Formula	Space group	Case	Theory	Remark	Result
BCo6Hf2	Fm-3m	-	SCAN	-	density of states within about 0.2 eV of the Fermi energy 0.270 states/eV per atom; spin polarisation near the Fermi level -87.13 %; highest spin moment of any atom 0.676 μB
C7H9NO6S	P-1	at 0.5 GPa	rVV10	without LO-TO splitting	top zone-centre optical mode 3137 1/cm
FeS4Ti2	Fd-3m	at 4 GPa	WC	-	net magnetic moment μ 0.00 Bohr magnetons per atom
AuIn2Ti3	P4/mmm	-	RPA@r2SCAN	-	ΔH_f -0.26 eV/atom